First-principles data

Task: estimate the r²SCAN with semicore states result for an O atom (bonded to 2 In and 1 Ga at 1.84 to 2.08 Å) in non-crystalline InGaZnO4 formed by cooling at 270 kelvin per picosecond (pristine structure from quench run 7) (remark: such values missed their lab check; a learned potential made the glass).
Answer: quadrupole coupling C_Q of ¹⁷O 5.35 MHz